## TaNbO5 in P21/m, monoclinic
GGA-PBEsol results
volume per atom: 13.8 Å3/atom

## Mo, (111) face, d_slab = 6.3 Å
GGA-PBEsol results
DOS near E_F (about ±0.2 eV): 1.055 states/eV per atom